DFT results

With HSE06, we obtain for In₃TlTe₆ (#8) a calculated energy band gap of 1.23 eV.
When Al2O3 (R-3c) is measured, the density is 3.9 g/cm³ (Dupont fibre). Calculations on Al₂O₃ (#12) with r2SCAN+U yield a volumetric mass density of 3.68 g/cc.
Calculations on PbMgLu (#139) with r2SCAN yield a modulus of rigidity of 37.7 GPa and a Young's modulus of elasticity of 94 GPa.
With r2SCAN+U, we obtain for AgCrS₂O₈ (#12) a calculated energy band gap of 2.65 eV.
Calculations on PaAs (Fm-3m) with r2SCAN yield a modulus of rigidity of 64 GPa and a Young's modulus of elasticity of 163 GPa.
Calculations on DyLi₃S₃ (#6) with r2SCAN yield a volumetric mass density of 3.41 g/cc and a formation energy with respect to competing phases of 40 meV atom⁻¹.
Calculations on CrCsO₂ (#33) with r2SCAN+U+rVV10 yield a calculated energy band gap of 0.34 eV.
Calculations on defect chalcopyrite Ga₂CdTe₄ (#82) with HSE06 with spin-orbit coupling yield an offset of the lowest direct bandgap above the fundamental bandgap (HSE06 hybrid functional with spin–orbit interaction) of 0.06 eV and a HSE06 band gap reduction due to spin-orbit coupling of 0.31 eV.